Computed values

rev-vdW-DF2 run on solid WF6, molecular crystal, space group Pnma, 4 formula units per primitive cell (remark: this method missed its lab check on differences between like compounds; the volume may be wrong, to judge by measurements) finished: change in zero-point energy on sublimation = -2.2 kJ/mol